At the r2SCAN level, Nb3Si [I-4] (r2SCAN structure) shows a resistivity–mean free path product for transport along a, constant-λ approximation of 30.6 ×10⁻¹⁶ Ω m², a product of bulk resistivity and electron mean free path for current along c, with constant mean free path of 46.3 ×10⁻¹⁶ Ω m² and a constant-mean-free-path ρλ (harmonic mean over the three principal axes) of 34.5 ×10⁻¹⁶ Ω m².
At the PBE0-D3(BJ)/SMD//B3LYP-D4 with 12 explicit outer waters level, the reaction [Ga(H2O)6]³⁺ + CHO2⁻ ⇌ [Ga(CHO2)(H2O)5]²⁺ + H2O in aqueous solution (ligand, in any protonation state: formate) (remark: the same calculation in ωB97M-V/SMD missed its lab check; the method's mean absolute error on like measurements is 2.2 log units) shows a decadic logarithm of the complexation constant at 25 °C of 3.4.
At the LAK on r2SCAN geometries level, an O atom (bonded to 3 In and 1 Ga; to 2 In and 1 Ga without the defect; 2.52 Å from the defect) at interstitial H (charge -1; as H on metal; nearest metals In at 1.9 Å, In at 2.0 Å, Zn at 2.5 Å, Ga at 2.7 Å and Zn at 3.1 Å) in a-In–Ga–Zn–O with cation ratio In:Ga:Zn = 2:2:1 (remark: such values missed their lab check; a learned potential made the glass; usually not the lowest form at this charge; includes a lasting rearrangement of the glass) shows a ¹⁷O quadrupole coupling C_Q (eQV_zz/h) of 3.62 MHz.
According to r2SCAN-D4//ωB97X-D3(BJ), the gas-phase dissociation BCl2(Me-amd) → BCl2 + Me-amd (Me-amd: N,N'-dimethylacetamidinato) (remark: not checked against measurements) has a bond strength (BDE, 0 K) of 4.93 eV.
At the r2SCAN level, a vacancy on the oxygen sublattice in monoclinic hafnium oxide (O site type: 3 × Hf at mean 2.08 Å, spin polarization 1 μB at q = +1 and 0 μB at q = 0, metastable minimum used for q = 0) (remark: the host also self-traps holes; such barriers missed their lab check, and real ones can be far lower) shows a height of the crossing point above the initial-state minimum in the configuration coordinate diagram, hole capture at q = 0 of 1.46 eV and a Marcus hole-capture barrier, q = 0 of 1.52 eV.
At the B2GP-PLYP-D3(BJ)//ωB97X-D3(BJ) level, dissociative electron ionisation of an isolated Bi(SH)2 molecule into Bi(SH)⁺, neutral SH and 2 outgoing electrons (remark: not checked against measurements) shows a thermochemical reaction threshold ΔE(0 K) of 9.69 eV.
According to r2SCAN on r2SCAN+rVV10 geometries, a W atom (in Cl3HOW; bonded to O and 3 Cl, and to 2 O of the surface) of the adsorbed product of the step O-WCl4* + H2O → O-WCl3(OH)* + HCl (earlier: WCl5 binds at O-H and loses Cl as HCl) on α-cristobalite SiO2 (101) with silanol number α_OH = 4.9 nm⁻² (single silanols) (coverage = 0.61/nm2) (remark: the product may have lower forms) has a Q_Bader of W (ground state) of 2.54 e, a final-state partial charge on W from Bader analysis, including the charge of the core hole of 2.35 e, a W atomic spin moment (ground state) of 0.81 μ_B, a local spin magnetic moment on W in the core-hole state of 0.69 μ_B and a core-hole-induced increase in the adsorbate's Bader electron count (overestimates CT) of 0.36.
At the RPBE//rev-vdW-DF2 level, the reaction SiClF* → SiF* + Cl* on Si-terminated NbSi2(10-12) shows a transition-state energy relative to the adsorbed reactant of 0.28 eV.
At the r2SCAN level, chlorine at the coincidence interface joining Ru(0001) to β-Si3N4(0001) (1 solute per 1.58 nm², 25:3 surface unit cell match, twist angle 30°, Si3N4 strain 2.6% and 2.6%) (remark: this method missed its lab check; an idealized interface, with no sites tried inside the Si3N4; includes a transfer of charge that parted faces wouldn't have) shows a ΔW_sep per solute atom (Rice-Wang), solute on the Si3N4 fracture surface, negative for embrittlement of -3.02 eV and a shift in the work of separation per unit interface area due to segregation, for cleavage leaving the solute on Si3N4 of -0.31 J/m².
According to PBE0-D3(BJ), the gas-phase reaction SiMe(OMe)3 + HF → SiMeF(OMe)2 + MeOH has an imaginary frequency of the transition state (absolute value) of 413 cm^-1, an internuclear distance of the partially broken F-H bond in the activated complex of 1.289 Å, an internuclear distance of the partially broken Si-O bond in the activated complex of 1.819 Å, an interatomic distance between oxygen and hydrogen in the transition state, for the bond that forms of 1.078 Å and an interatomic distance between silicon and fluorine in the transition state, for the bond that forms of 2.043 Å.
At the r2SCAN+rVV10 level, one Mn atom on defect-free freestanding single-layer GaS (remark: this method missed its lab check) shows a depth of the deepest binding site below the free-atom energy (positive if bound) of 1.08 eV, an E_TS (through-sheet penetration, free atom = 0) of 0.34 eV, a ΔE at the most stable site vs. bulk Mn of 2.38 eV and an E_f of the penetration transition state (μ_Mn = bulk Mn) of 3.79 eV.
According to HSE06 on r2SCAN geometries, an In atom (bonded to 5 O; 2.68 Å from the defect) at interstitial H (charge +1; as a hydroxyl; nearest metals Ga at 2.6 Å, Zn at 2.7 Å, In at 2.7 Å, In at 3.0 Å and In at 3.0 Å) in a-InGaZnO4 cooled at a rate of 270 × 10¹² K/s (remark: such values missed their lab check, which had only other elements; a learned potential made the glass; includes a lasting rearrangement of the glass) has an indium-115 quadrupolar coupling C_Q of 163 MHz.
At the harmonic transition-state theory on rev-vdW-DF2 level, the formation of MoO* and NH3* from MoO(NH3)* on the Mo/N-terminated (001) facet of β-phase Mo2N (remark: this method missed its lab check on barriers) shows a log10 of the forward rate coefficient in s⁻¹ at 200 °C of 1.9, a log10 of the forward rate coefficient in s⁻¹ at 300 °C of 3.9 and a log10 of the forward rate coefficient in s⁻¹ at 400 °C of 5.3.
According to LAK on r2SCAN geometries, an In atom (bonded to 6 O; 3.30 Å from the defect) at an O vacancy (charge +2; the missing O was bonded to 1 In and 2 Ga; nearest metals In at 1.9 Å, Ga at 2.0 Å, Ga at 2.1 Å, In at 3.3 Å and In at 3.4 Å) in amorphous In-Ga oxide (In:Ga = 1:2) (remark: such values missed their lab check, which had only other elements; a learned potential made the glass; includes a lasting rearrangement of the glass) has an indium-115 quadrupolar coupling C_Q of 218 MHz.
At the PBEsol level, (Zn, Ta) co-doped rutile TiO2 with 2 Zn and 4 Ta on Ti sites in 12 formula units (lowest arrangement found, stress-free, space group Cmm2, the ideal rutile cell's axes a ≤ b) (remark: not checked against measurements; undoped rutile TiO2 comes out much too soft; includes local shifts around the defects) shows a mean polar off-centring of titanium along the a axis of 0.000 Å, a mean polar off-centring of titanium along the b axis of 0.000 Å, an average c-axis polar displacement of titanium atoms of 0.051 Å and an ionic polarization calculated from formal charges of 5.1 μC/cm2.
According to ωB97M-V//r2SCAN+rVV10, bis(dimethylamino)dimethylsilane adsorbed on a-Si3N4 with 4.3 NH2/nm² and 4.3 NH/nm² (A = 1.16 nm² per cell) (remark: not checked against measurements; one patch of a glass that a learned potential made; the slab has a lower form) has a molecular adsorption energy (negative if bound) of -0.87 eV.
According to harmonic transition-state theory on optB88-vdW//rev-vdW-DF2, the reaction SiH3OCH(CH2N(CH3)2)(CH3)* → dmap* + SiH3* on Ni/Si-terminated NiSi(010) (axes b < a < c) (dmap: 1-dimethylamino-2-propoxide) (remark: the same calculation in rev-vdW-DF2 missed its lab check on barriers; a pose with a barely broken bond is lower; the saddle has no imaginary mode on a rigid slab; the barrier may be too low, as DFT didn't follow the whole path; it probably has a faster way to split) has a log10(k_rev/s⁻¹) at 300 °C, per site at unit coverages of 5.2.
At the rev-vdW-DF2 level, cyclic CH2CH2CH2CHCH adsorbed on the Mo(321) surface (remark: this method missed its lab check on binding energies) shows a ΔG_ads (harmonic approximation, 200 °C, 10 Pa) of -0.60 eV, a ΔG_ads (harmonic approximation, 300 °C, 10 Pa) of -0.33 eV and a ΔG_ads (harmonic approximation, 400 °C, 10 Pa) of -0.07 eV.
At the r2SCAN+rVV10 level, NH2 adsorbed on 4H-SiC(0001), with one H on each top Si atom (coverage 1.02 per nm², intact) (remark: at best metastable, as a reacted form is lower in r2SCAN+rVV10) shows an E_def(surface) of 0.00 eV, an adsorbate strain energy (distortion/interaction analysis) of 0.00 eV, an interaction energy between the deformed adsorbate and the deformed surface of -0.12 eV, a dispersion component of the adsorption energy from the nonlocal correlation functional of -0.07 eV, a change in vibrational zero-point energy (ZPE) due to adsorption of 0.04 eV and a highest harmonic wavenumber of the adsorbate of 3446 cm^-1.
According to ωB97M-V/SMD//B3LYP-D4, In–O bond cleavage by HF in the indium silicate cluster model In(OH)2(H2O)-OSi(OH)3 in aqueous solution (explicit solvation by 3 further H2O, 1 mol dm⁻³ etchant, mechanism in which the metal first coordinates the new ligand) (remark: this method missed its lab check; the change with temperature is unreliable; the metal has fewer neighbors than in many solids, so may react far more easily than its film; the metal may hold too few waters; ωB97M-V's barriers on metals are below measured ones; forms with a further bridge, which can be much lower, were left out) has a ΔG‡(80 °C, largest rise from reactants or any earlier minimum) of 38.7 kJ/mol and a log10 of the Eyring rate constant per bond (s⁻¹) at 80 °C and 1 M etchant of 7.1.
At the transition-state theory on rev-vdW-DF2//r2SCAN+rVV10 level, the reaction Mo(MeCp)(CO)2(NO) → C8H6MoNO3* + H* (by C-H scission; Mo(MeCp)(CO)2(NO) = dicarbonyl(methylcyclopentadienyl)(nitrosyl)molybdenum) on pristine Co(0001) (10 Pa gas pressure, 0.84 nm² cell) (remark: this method missed its lab check on sticking probabilities; other bonds change too; with estimated vibrations) shows a log10 of the first-order rate constant for reaction of the adsorbed species, in s⁻¹, at 250 °C of 2.9.
According to PBEsol, interstitial F at the (211) twin boundary in θ-CuAl2 (one solute atom per 0.74 nm²) (remark: not checked against measurements) has an effect of solute on work of separation, per solute atom, Rice-Wang (positive = cohesion-enhancing, negative = embrittling), without solute rearrangement to other surface sites of -0.89 eV.
At the PBE0-D3(BJ)/SMD//B3LYP-D4 level, the rupture of the SiF-Si backbond by OH⁻ in an aqueous medium at a dimer of Si(100) modeled as a Si9 cage with H termination (with 3 extra explicit water molecules and 1 M etchant, via an associative route) (remark: this method missed its lab check; the change with temperature is unreliable) shows a log10 of the Eyring rate constant per bond (s⁻¹) at 80 °C and 1 M etchant of 5.0.
According to ωB97M-V//ωB97X-D3(BJ), dissociative electron attachment to gas-phase ReF3 yielding ReF2⁻ + F (remark: not checked against measurements) has a thermochemical reaction threshold ΔE(0 K) of 2.73 eV.
At the r2SCAN on r2SCAN+rVV10 geometries level, a surface Si atom (bonded to F and 2 Si, and to O of the adsorbate; 1.4 Å below the adsorbate-free surface's top heavy atom; Si-F 1.61 Å, Si-Si 2.36 Å, Si-adsorbate O 1.61 Å) beside reacted H2O2 (split into 2 × OH (on Si)) on silicon (100) surface in the 2×1 reconstruction with one fluorine atom bonded to each dimer atom (coverage = 0.85/nm2) (remark: other products may be lower) shows a Q_Bader of Si (ground state) of 1.71 e and a final-state partial charge on Si from Bader analysis, including the charge of the core hole of 0.96 e.
According to r2SCAN+rVV10, an MFM capacitor at V = 0 (film: Pca21 Hf0.5Zr0.5O2 (001), both electrodes: Mo (110)) (8 cation planes thick, ordered alloy, bcc Mo strained to fit the film, single domain, polarization counted from cubic fluorite, with Si in place of all the outermost cations at its top interface, polarized away from the top interface, planes counted from the interface that the polarization points away from) (remark: not checked against measurements) has an average cation charge from Bader analysis in cation layer 7 of 2.66 e and an average cation charge from Bader analysis in cation layer 8 of 2.27 e.
At the DD-PBE0 + transition-state theory with r2SCAN prefactors level, interstitial H in amorphous In-Ga oxide (In:Ga = 3:1) (mean over sites) (remark: a learned potential made the glass; not checked against measurements; in r2SCAN it would probably ionise first at some sites) shows a common logarithm of the jump frequency in s⁻¹ for the lowest-barrier H migration step among metal cations, charge state -1, at 100 °C of 3.2, a common logarithm of the jump frequency in s⁻¹ for the lowest-barrier H migration step among metal cations, charge state -1, at 250 °C of 5.9 and a common logarithm of the jump frequency in s⁻¹ for the lowest-barrier H migration step among metal cations, charge state -1, at 400 °C of 7.5.
At the RPBE//rev-vdW-DF2 level, the dissociation of adsorbed CH2CHCH into adsorbed CHCHCH and H on the Co/Si-terminated CoSi2(110) surface (remark: not checked against measurements) shows a reaction energy with each species adsorbed separately of -0.28 eV.
According to r2SCAN-D4//ωB97X-D3(BJ), the gas-phase DEA pathway from C2H5F to the fragment anion CH3⁻ and its neutral counterpart CH2F (parent molecule: fluoroethane) (remark: not checked against measurements) has a thermochemical reaction threshold ΔE(0 K) of 3.71 eV.
According to rev-vdW-DF2, the reaction TaF2* → TaF* + F* on Si-terminated TaSi2(10-12) (remark: this method puts whole depositions too far uphill) has a reaction energy with each species adsorbed separately of -0.11 eV.
At the r2SCAN level, 1.56 at.% Tl-substituted Ge (Fd-3m, impurity density 6.8×10²⁰ cm⁻³) (neutral dopants in a periodic supercell, undoped r2SCAN lattice parameters, without SOC, CBM taken at L) (remark: not checked against measurements) shows an E_V − E_F of 0.308 eV and a conduction band minimum relative to the Fermi level of 0.649 eV.
According to r2SCAN+rVV10, a substrate-free TiO2 film (tetragonal rutile, P42/mnm) with (101) orientation and 6 layers of cations (2×1 surface unit cell, area 50 Å², NH3 adsorbed on both sides, 1 on each) (remark: not checked against measurements) has a distance between cation planes 1 and 2, counting inward from the surface (average of top and bottom faces) of 2.362 Å, a distance between cation planes 2 and 3, counting inward from the surface (average of top and bottom faces) of 2.561 Å and a distance between cation planes 3 and 4, counting inward from the surface (average of top and bottom faces) of 2.426 Å.